At the MACE-MPA-0 (machine-learned potential) level, neutral interstitial boron in LaAg5 (F-43m) (24-atom cell, La-rich growth conditions) shows a defect formation enthalpy ΔHf of 2.01 eV.
According to LDA, palladium at the tin position in ζ′-Au5Sn (1/4 substitution) (remark: doubtful) has a density of electronic states g(E) within roughly 0.4 eV on either side of the Fermi level of 0.364 states/eV per atom.